DFT results

PBEsol predicts that titanium on the tin site (TiSn) in monoclinic BaLa2SnO6 (P2_1/c, no. 14) (sublattice concentration 1/4) has a substitution energy of -4.16 eV.